- methylated a-SiO2 slab modeling SiOCH, bearing 2.8 Si-CH3 groups and 1.4 OH groups per nm², reaction C3H9Si* + H2 → C3H10Si + H* at a full inhibitor layer of hexamethyldisilazane (bound by SiMe3(NHSiMe3) + H* → SiC3H9* + SiC3H11N; 0.7 per nm²), slab cell with a surface area of 1.45 nm²: r2SCAN+rVV10 (remark: one patch of a glass that a learned potential made; the slab may have a lower form) Si–H separation at the saddle point for the bond that forms 1.74 Å, H–O separation at the saddle point for the bond that forms 1.30 Å, H-H distance at the transition state, for a bond that the reaction breaks 0.92 Å, dTS(Si–O) of the bond cleaved in the reaction 2.08 Å, lower bound on ν_imag of the transition state 936 cm^-1, ΔE_ZPE of the transition state with respect to the isolated reactants 0.10 eV